compound, space group, method, number of electrons in occupied 4d states per Pd atom, Pd 4d-band center vs. EF (occupied states) [eV], number of electrons in occupied 3p states per Al atom, Al 3p-band center vs. EF (occupied states) [eV], number of electrons in occupied 3p states per P atom, P 3p-band center vs. EF (occupied states) [eV]
Al1 P2 Pd8, C2/m, r2SCAN, 9.2, -3.29, 2.1, -3.66, 3.4, -5.56